DFT results

Within HSEsol, a 2D slab of Al6Te2SSe3 is found to have a calculated widest gap near the Fermi level of 2.608 eV and a calculated gap between filled and empty levels of 2.608 eV.
AlB5N6 in Cm was studied in HSE06@PBE, where its calculated widest gap near the Fermi level equals 3.836 eV and its calculated gap between filled and empty levels equals 3.836 eV.
Within DFT (r2SCAN), a neutral Ba vacancy in Ba2PbSnO6 in C2/m (30-atom cell) is found to have a calculated widest gap near the Fermi level of 1.325 eV and a calculated gap between filled and empty levels of 0.000 eV.
silicon(IV) oxide in P6322, hexagonal was studied in HSE06@PBE, where its calculated widest gap near the Fermi level equals 7.253 eV and its calculated gap between filled and empty levels equals 7.253 eV. Measurements on SiO2 (quartz, P3121) find a band gap of 9.0 eV (approximate).